Relaxed structures from a DFT study of the aqueous cleavage of the B-O bond of BF2-OSi(OH)3 (a cluster model of borosilicate glass) by H3PO4 with H3O⁺; 3 further explicit waters, its parts already together

They can include metastable forms and fragments. Learned potentials proposed many of the starting structures.

The reactants' complex (1 B, 2 F, 15 H, 12 O, 1 P and 1 Si atoms, charge +1, singlet), relaxed in B3LYP-D4 in a continuum of water:
32
pbc="F F F"
O -0.339 -1.859 -1.842
Si 0.248 -2.271 -0.398
O -0.68 -1.661 0.811
O 0.285 -3.895 -0.409
O 1.765 -1.692 -0.119
B 2.662 -0.823 -0.602
F 3.618 -0.33 0.192
F 2.763 -0.536 -1.907
O 1.597 1.416 2.052
P 0.801 2.042 0.867
O 1.456 3.464 0.667
O -0.659 2.23 1.089
O 1.14 1.153 -0.376
O 0.693 -0.858 2.98
O -2.317 0.366 0.653
O -0.469 0.798 -2.346
O -3.14 0.921 -1.762
H -0.381 -0.904 -2.101
H -0.218 -1.417 1.658
H 0.523 -4.382 0.394
H 1.264 0.53 2.409
H 2.413 3.472 0.487
H -1.664 1.142 0.844
H -0.21 1.151 -3.211
H 1.403 -1.474 3.227
H 0.169 -0.729 3.788
H -1.749 -0.471 0.647
H -2.687 0.52 -0.277
H 0.478 1.132 -1.15
H -1.433 0.982 -2.234
H -3.667 1.736 -1.8
H -3.662 0.248 -2.23

The products' complex (1 B, 2 F, 15 H, 12 O, 1 P and 1 Si atoms, charge +1, singlet), relaxed in B3LYP-D4 in a continuum of water:
32
pbc="F F F"
O 1.98 0.664 1.128
Si 2.789 -0.391 0.186
O 4.376 -0.439 0.522
O 2.479 0.1 -1.352
O 2.224 -1.928 0.3
B -1.365 -0.09 1.784
F -2.462 -0.655 2.422
F -0.324 0.191 2.688
O -1.526 -0.687 -1.647
P -1.212 -1.66 -0.555
O -2.492 -2.56 -0.37
O -0.033 -2.631 -0.886
O -0.809 -1.004 0.782
O 0.199 2.53 0.153
O -1.801 1.218 1.197
O 0.182 1.177 -2.056
O -3.414 1.124 -0.746
H 1.313 0.357 1.773
H 4.867 0.378 0.702
H 3.009 -0.254 -2.084
H -0.528 0.445 -1.927
H -2.419 -3.278 0.285
H 0.845 -2.416 -0.448
H 0.994 2.091 0.536
H 0.316 3.49 0.245
H 2.428 -2.479 1.073
H -2.531 1.178 0.456
H -1.049 1.789 0.837
H 0.093 1.822 -1.277
H 1.073 0.735 -1.895
H -4.283 0.733 -0.563
H -2.919 0.449 -1.262

An intermediate (1 B, 2 F, 15 H, 12 O, 1 P and 1 Si atoms, charge +1, singlet), relaxed in B3LYP-D4 in a continuum of water:
32
pbc="F F F"
O -3.083 -0.043 -2.24
Si -2.11 0.145 -0.944
O -1.94 1.771 -0.757
O -2.747 -0.56 0.402
O -0.65 -0.504 -1.05
B 0.332 -0.756 -2.056
F -0.153 -1.531 -3.12
F 0.819 0.486 -2.616
O 1.013 -2.498 0.797
P 2.015 -1.638 -0.035
O 2.383 -0.344 0.636
O 1.504 -1.469 -1.482
O 3.316 -2.516 -0.151
O -0.861 -1.288 2.174
O 0.75 0.714 2.353
O 0.092 2.67 0.756
O 2.037 1.833 -0.698
H -3.414 -0.925 -2.466
H -2.713 2.35 -0.855
H -3.632 -0.308 0.708
H 0.266 -2.037 1.3
H 0.405 1.511 1.828
H 3.231 -3.346 -0.653
H -1.178 -1.743 2.97
H -1.654 -1.076 1.616
H 2.29 0.994 -0.172
H 1.469 0.304 1.765
H 0.022 0 2.376
H 0.017 3.59 1.056
H -0.724 2.456 0.232
H 1.292 2.277 -0.151
H 1.607 1.481 -1.523

An intermediate (1 B, 2 F, 15 H, 12 O, 1 P and 1 Si atoms, charge +1, singlet), relaxed in B3LYP-D4 in a continuum of water:
32
pbc="F F F"
O -1.054 1.788 -1.429
Si 0.532 1.678 -1.676
O 1.332 2.756 -0.766
O 0.938 1.854 -3.229
O 1.03 0.133 -1.157
B 1.621 -0.276 0.221
F 1.502 -1.657 0.284
F 2.942 0.138 0.245
O -1.568 0.227 0.691
P -0.57 0.323 1.815
O -0.692 -0.864 2.824
O 0.892 0.405 1.273
O -0.738 1.574 2.711
O 0.039 -1.875 -2.378
O -1.817 -2.016 -0.477
O 0.213 3.692 1.666
O -1.037 -3.254 1.69
H -1.408 1.277 -0.654
H 2.295 2.866 -0.827
H 0.448 1.407 -3.937
H -1.139 -2.054 -1.217
H -0.821 -1.777 2.428
H -1.514 -2.629 0.267
H 0.681 -0.68 -1.691
H -0.302 -1.687 -3.27
H 0.646 -2.629 -2.475
H -1.755 -1.074 -0.06
H 0.909 4.087 2.214
H 0.659 3.419 0.834
H -0.354 2.452 2.316
H -0.217 -3.774 1.644
H -1.691 -3.832 2.119
